DFT results

glassy (Ti0.5Si0.34Zr0.16)O2; r²SCAN (remark: a learned potential made the glass); static dielectric constant: 14.9